Within LAK with a full core hole on r2SCAN geometries, an O atom (neighbours In at 2.08 Å (which has 5 O), In at 2.12 Å (5 O), In at 2.12 Å (5 O); 2.68 Å from the defect) at an O vacancy (charge +2; the missing O was bonded to 3 In; nearest metals In at 2.4 Å, In at 2.6 Å, In at 2.8 Å, In at 2.8 Å and Ga at 2.9 Å) in amorphous In-Ga oxide (In:Ga = 3:1) (remark: such values missed their lab check; a learned potential made the glass) is found to have a shift in the O K-edge absorption threshold with respect to the same atom without the defect of -0.44 eV and a shift in the center of gravity of the O K-edge absorption relative to the same atom without the defect of -0.20 eV.

An O atom (neighbours Ga at 1.92 Å (which has 3 O), In at 2.19 Å (6 O), In at 2.21 Å (5 O), In at 2.42 Å (6 O); 2.7 Å from the defect) at an O vacancy (charge 0; the missing O was bonded to 2 In and 2 Ga; nearest metals Ga at 1.6 Å, Ga at 1.7 Å, In at 2.6 Å, In at 2.8 Å and Ga at 3.4 Å) in amorphous indium gallium oxide with an atomic In:Ga ratio of 2:1 was studied in r2SCAN with a full core hole (remark: such values missed their lab check; a learned potential made the glass; includes a lasting rearrangement of the glass), where its shift in the O K-edge absorption threshold with respect to the same atom without the defect equals -0.52 eV and its shift in the center of gravity of the O K-edge absorption relative to the same atom without the defect equals 0.19 eV.

An O atom (neighbours Zn at 1.82 Å (which has 3 O), Zn at 1.93 Å (4 O), Zn at 1.95 Å (5 O); 3.61 Å from the defect) at an O vacancy (charge +2; the missing O was bonded to 2 Ga and 2 Zn; nearest metals Zn at 2.1 Å, Ga at 2.5 Å, Ga at 2.6 Å, Ga at 2.6 Å and Zn at 2.7 Å) in amorphous Ga-Zn oxide (Ga:Zn = 1:2) was studied in r2SCAN with half a core hole (remark: such values missed their lab check; a learned potential made the glass), where its shift in the O K-edge absorption threshold with respect to the same atom without the defect equals -0.21 eV and its shift in the center of gravity of the O K-edge absorption relative to the same atom without the defect equals 0.51 eV.

Within r2SCAN with a full core hole, an O atom (neighbours Ga at 1.80 Å (which has 4 O), Zn at 1.95 Å (4 O), Zn at 1.98 Å (4 O); 3.4 Å from the defect) at an O vacancy (charge 0; the missing O was bonded to 2 Ga and 1 Zn; nearest metals Ga at 1.5 Å, Ga at 1.7 Å, Zn at 2.5 Å, Ga at 3.5 Å and Ga at 3.8 Å) in amorphous gallium zinc oxide with an atomic Ga:Zn ratio of 1:1 (remark: such values missed their lab check; a learned potential made the glass) is found to have a shift in the O K-edge absorption threshold with respect to the same atom without the defect of -0.35 eV and a shift in the center of gravity of the O K-edge absorption relative to the same atom without the defect of 0.15 eV.

Within LAK with a full core hole on r2SCAN geometries, an O atom (of a hydroxyl; neighbours In at 2.09 Å (which has 5 O), In at 2.17 Å (6 O); H at 0.980 Å; 0.98 Å from the defect) at interstitial H (charge +1; as a hydroxyl; nearest metals Zn at 2.3 Å, In at 2.6 Å, In at 2.8 Å, In at 2.9 Å and Zn at 3.2 Å) in amorphous indium zinc oxide with an atomic In:Zn ratio of 1:2 (remark: such values missed their lab check; a learned potential made the glass) is found to have a shift in the O K-edge absorption threshold with respect to the same atom without the defect of 2.30 eV and a shift in the center of gravity of the O K-edge absorption relative to the same atom without the defect of 0.83 eV.

Within r2SCAN with half a core hole, the O atom (of those within 4 Å) whose 1s level changes most at an O vacancy (charge 0) in amorphous Ga-Zn oxide (Ga:Zn = 2:1) (remark: such values missed their lab check; a learned potential made the glass; some sites include a lasting rearrangement of the glass) is found to have an avg. O K-edge XAS ΔE$_{onset}$ (11 sites bonded to 2 Ga + 1 Zn, ref. same atom without defect) of -0.37 eV, an average defect-induced shift in the absorption onset of the O K edge, same atom with and without the defect, for the 13 absorbing sites bonded to 3 Ga of -0.56 eV, an avg. O K-edge XAS ΔE$_{onset}$ (3 sites bonded to 1 Ga + 3 Zn, ref. same atom without defect) of -0.31 eV, an O K-edge absorption centroid shift relative to the same atom without the defect, averaged over 32 sites of -0.05 eV, a lowest value over 32 sites of the oxygen K-edge X-ray absorption centroid shift, referenced to the same atom without the defect of -0.48 eV and a defect-induced shift of the O K-edge XAS centroid for the same atom (highest of 32 sites) of 0.39 eV.

An O atom (neighbours Ga at 1.94 Å (which has 5 O), Ga at 1.95 Å (5 O), Ga at 2.15 Å (5 O), In at 2.18 Å (5 O); 2.49 Å from the defect) at an O vacancy (charge 0; the missing O was bonded to 1 In and 2 Ga; nearest metals Ga at 1.5 Å, Ga at 1.5 Å, In at 2.3 Å, Ga at 2.7 Å and Ga at 3.5 Å) in amorphous In-Ga-Zn oxide (In:Ga:Zn = 2:3:1) was studied in LAK with a full core hole on r2SCAN geometries (remark: such values missed their lab check; a learned potential made the glass), where its shift in the O K-edge absorption threshold with respect to the same atom without the defect equals -0.38 eV and its shift in the center of gravity of the O K-edge absorption relative to the same atom without the defect equals 0.29 eV.